Simulation summary

With r²SCAN, we obtain for CaY2Au3 in P4/mmm, No. 123 a density of states within about 0.4 eV of the Fermi energy of 0.575 states/eV per atom. Calculations on NbAl3 in R-3m, No. 166 with DFT-LDA yield a density of states within about 0.4 eV of the Fermi energy of 0.538 states/eV per atom. With rev-vdW-DF2, we obtain for TaNb2Ru3Ni3Cu3 in P-1, No. 2 a density of states within about 0.4 eV of the Fermi energy of 0.402 states/eV per atom. With r2SCAN+SOC, we obtain for Co4Ni4AsP3 in I4mm, No. 107 a density of states within about 0.4 eV of the Fermi energy of 0.356 states/eV per atom. Calculations on Zr3Ta6BC2 in C2/m with r²SCAN yield a density of states within about 0.4 eV of the Fermi energy of 0.527 states/eV per atom, a highest zone-center phonon frequency of the computed cell of 737.7 1/cm and a mixing energy relative to ZrTa2C and ZrTa2B in the Cmmm structure of -9.554 meV atom⁻¹. With r2SCAN+SOC, we obtain for BaCaIn2AsP in C2/m, No. 12 (on the lattice of BaCaAg2AsP) a density of states within about 0.4 eV of the Fermi energy of 0.233 states/eV per atom. With r2SCAN+SOC, we obtain for ordered PtSe1.2Te0.8 in P3m1, No. 156 (+2.25% uniaxial strain along [11-20], other dimensions held) a density of states within about 0.4 eV of the Fermi energy of 0.322 states/eV per atom. With rev-vdW-DF2, we obtain for SrCaP in P2/m, No. 10 a density of states within about 0.4 eV of the Fermi energy of 0.519 states/eV per atom and a mixing energy relative to Sr2P and Ca2P in the R-3m structure of 1.884 meV atom⁻¹. With GGA-PBEsol, we obtain for NiIn2 in I4/mcm, No. 140 a density of states within about 0.4 eV of the Fermi energy of 0.493 states/eV per atom. Calculations on ordered V5In0.5Ga0.5 in C2/m, No. 12 (+2% biaxial strain in the (100) plane) with r2SCAN+SOC yield a density of states within about 0.4 eV of the Fermi energy of 0.988 states/eV per atom. Calculations on Sn2Ge3Se6 in C2, No. 5 with r2SCAN+SOC yield a density of states within about 0.4 eV of the Fermi energy of 0.306 states/eV per atom. Calculations on NiPdIn4 in P4/mmm, No. 123 with SCAN+rVV10 (remark: doubtful) yield a density of states within about 0.4 eV of the Fermi energy of 0.358 states/eV per atom. With optPBE-vdW, we obtain for Mo2IrNi in Pmmm a density of states within about 0.4 eV of the Fermi energy of 0.818 states/eV per atom. Calculations on SrNiSi3 in Fmm2, No. 42 with HSE12s yield a density of states within about 0.4 eV of the Fermi energy of 0.252 states/eV per atom. With LAK, we obtain for Mn2B in I4/mcm, No. 140 a density of states within about 0.4 eV of the Fermi energy of 0.924 states/eV per atom. With r2SCAN-L, we obtain for Al2GaB6 in R-3m, No. 166 a density of states within about 0.4 eV of the Fermi energy of 0.129 states/eV per atom and a mixing energy relative to AlB2 and GaB2 in the P6/mmm structure of 18.62 meV atom⁻¹. Calculations on Mo2ReS5Te in Cm with rVV10 yield a density of states within about 0.4 eV of the Fermi energy of 0.362 states/eV per atom, a G_VRH of 26.64 GPa, a Young's modulus (Voigt–Reuss–Hill average) of 67.22 GPa and a νH of 0.262. Calculations on ordered Hf0.25Zr0.75Au2 in Immm, No. 71 with r2SCAN+SOC yield a density of states within about 0.4 eV of the Fermi energy of 0.484 states/eV per atom. Calculations on Al5InAs6 in P-31m, No. 162 (-3% uniaxial strain along [1-100]) with r²SCAN yield a density of states within about 0.4 eV of the Fermi energy of 0.254 states/eV per atom, a total energy per atom referenced to zero strain of 5.605 meV atom⁻¹ and a σ (uniaxial, tension positive) of -2.990 GPa. Calculations on Au2In5Sn3 in P1, No. 1 with HSE (remark: doubtful) yield a density of states within about 0.4 eV of the Fermi energy of 0.352 states/eV per atom and a mixing energy relative to AuSn4 and AuIn4 in the Ccce structure of -13.47 meV atom⁻¹. With HSE, we obtain for TaRu3 in Pm-3m, No. 221 a density of states within about 0.4 eV of the Fermi energy of 0.860 states/eV per atom and a highest zone-center phonon frequency of the computed cell of 205.0 1/cm. Calculations on AgGaSe2 in Pmn21, No. 31 (on the lattice of InGaSe2) with DFT-LDA yield a density of states within about 0.4 eV of the Fermi energy of 0.404 states/eV per atom. With r²SCAN, we obtain for FrPdO2 in Cmcm, No. 63 a density of states within about 0.4 eV of the Fermi energy of 0.667 states/eV per atom and a highest zone-center phonon frequency of the computed cell of 611.2 1/cm. Calculations on Zr4PN3 in Pm-3m with LAK yield a density of states within about 0.4 eV of the Fermi energy of 0.364 states/eV per atom.